Ta5Pd (space group P4/mmm), (110) slab, 7.0-Å-thick slab by HISS => density of states within about 0.2 eV of the Fermi energy 0.849 states/eV per atom
Ti2Cr2C3 (space group R-3m), (10-11) slab, 10.1-Å-thick slab by DFT-PBEsol => density of states within about 0.2 eV of the Fermi energy 0.738 states/eV per atom, spin polarization P close to the Fermi level 0.73 %, maximum local spin moment 0.694 Bohr magnetons
Ir5Al6 (space group Immm), (001) surface, 19.0 Å film by r2SCAN+rVV10 => density of states within about 0.2 eV of the Fermi energy 0.271 states/eV per atom
Mo6Ag (space group Fmmm), (010) slab, 10.9-Å-thick slab by DFT-PBEsol => density of states within about 0.2 eV of the Fermi energy 0.766 states/eV per atom
Ti5In (space group Amm2) by r2SCAN-L => density of states within about 0.2 eV of the Fermi energy 1.189 states/eV per atom
Ru3RhAl4 (space group I4/mmm) by MS-B86bl => density of states within about 0.2 eV of the Fermi energy 0.559 states/eV per atom
NiAgCu2 (space group R3m) by DFT-HSE06 => density of states within about 0.2 eV of the Fermi energy 0.228 states/eV per atom, spin polarization P close to the Fermi level -2.38 %
Hf4CN3 (space group P-3m1), (11-20) slab, 7.9-Å-thick slab by vdW-DF2 => density of states within about 0.2 eV of the Fermi energy 0.515 states/eV per atom
Ti2V4W3 (space group P-3m1), (10-10) slab, 11.3-Å-thick slab by DFT-PBEsol => density of states within about 0.2 eV of the Fermi energy 1.514 states/eV per atom
YbNiGa (space group Pnma), (001) surface, 3.7 Å film by DFT-HSE06 => density of states within about 0.2 eV of the Fermi energy 0.556 states/eV per atom
Au2Ga5, (001) film, about 10 Å thick (on the ordered crystal's own axes), with Hg for the outermost Au by HISS => density of states within about 0.2 eV of the Fermi energy 0.287 states/eV per atom
Ta2W9Mo, (10-10) film, about 8 Å thick ({211} on the underlying cubic axes), with Re for the outermost W by HSE12s => density of states within about 0.2 eV of the Fermi energy 0.637 states/eV per atom